Simulation summary

compound & case & method & remark & result \\
\hline
Ru(0001) + 1.0 Cl nm⁻² (terrace) & etch step *RuO3 + *Cl → RuO3Cl(g) (the Ru is an adatom, and takes Cl from the terrace), lateral cell area of 1.01 nm² & r2SCAN+rVV10 & not checked against measurements; a structure isn't fully relaxed & energy change of the surface reaction up to the adsorbed products, without desorption 0.63 eV \\
the reaction N2H4* → 2 NH2* on Mo(110) precovered with 12.5 NH per nm² & 1.12 nm² cell & rev-vdW-DF2 & not checked against measurements & reaction energy for separately adsorbed reactants and products -2.40 eV \\